[PBEsol on HSE06 geometries] zinc-blende SiGe (F-43m), Hg on Si's site, an ordered alloy, charge -1, spin 1/2, about Cs symmetry, nucleus: Hg with 4 Ge at 2.50 to 2.63 Å, part of the defect, 2.63 Å from the atom with the most spin (remark: sensitive to the k-mesh; the isotropic part lacks core polarization): A_iso(¹⁹⁹Hg) = -70.9 MHz, anisotropic ¹⁹⁹Hg hyperfine constant b (A∥ = a + 2b) = 98.7 MHz
[DFT-HSE06] monoclinic gallium oxide, Hg replacing Ga, charge 0, spin 1/2, on the Ga site with 6 O at a mean 2.00 Å, about C1 symmetry, nucleus: Hg with 6 O at 2.10 to 2.40 Å, part of the defect and with the most spin (remark: the isotropic part lacks core polarization): A_iso(¹⁹⁹Hg) = -1972 MHz, anisotropic ¹⁹⁹Hg hyperfine constant b (A∥ = a + 2b) = -156 MHz